Computed values

According to DFT-HSE06, zinc-blende beryllium sulfide has a calculated E_g of 4.13 eV. In the lab, BeS (F-43m) shows a band gap of 5.5 eV.